Simulation summary

| compound | symmetry | case | method | migration barrier for interstitial Cu along the easiest path, by HSE06 [eV] |
|---|---|---|---|---|
| orthorhombic PrGaO₃ | - | ion: Cu, by: interstitial, directions: 1 | a search for hops corrected in HSE06 (with a learned potential, which alone relaxed some or all structures) | 0.531 |
| Rb2VO3 | Cmce | ion: Cu, by: interstitial, directions: 1 | a search for hops corrected in HSE06 (with a learned potential, which alone relaxed some or all structures) | 0.814 |